PET-OMAD-S (machine-learned potential) run on Mg5ZnO6 (space group P31m) finished: ΔH_mix relative to ZnO (P63mc) and MgO (P63mc) = -3.425 meV atom⁻¹